Computed values

- Y,Mo-codoped polar orthorhombic ZrO2 (Pca2₁) with 6.25% Y and 3.12% Mo on the cation sites, stress-free, one Zr29Y2MoO64 SQS, monodomain, 1 = long axis, 3 = polarization direction with fluorite as the nonpolar reference: GGA-PBEsol (remark: not checked against measurements) 33 component of the piezoelectric stress tensor e -1.74 C/m2, 31 component of the piezoelectric stress tensor e -1.99 C/m2, 32 component of the piezoelectric stress tensor e -1.98 C/m2, 15 component of the piezoelectric stress tensor e -0.28 C/m2, 24 component of the piezoelectric stress tensor e 0.81 C/m2
- wurtzite ZnS with Ca on 4.17% of the cation sites, stress-free, one quasi-random Zn46Ca2S48 cell, single domain: r2SCAN+rVV10 (remark: not checked against measurements) 33 component of the piezoelectric stress tensor e 0.34 C/m2, 31 component of the piezoelectric stress tensor e -0.20 C/m2, 15 component of the piezoelectric stress tensor e -0.15 C/m2, e31,f -0.33 C/m2